Computed values

According to r2SCAN+rVV10, Ga2TaNb2S6 [R32, rhombohedral] has an absorption of a small sphere in water (400 to 700 nm) of 7.4 μm²/μm³ and an absorption of a small sphere in water (700 to 1350 nm) of 1.3 μm²/μm³.
At the HSE06 hybrid DFT level, KBiGeO4 [P2_1/m, monoclinic] shows a theoretical least direct gap of 4.25 eV, a theoretical band gap with spin-orbit coupling of 3.98 eV and a theoretical least direct gap with spin-orbit coupling of 3.99 eV.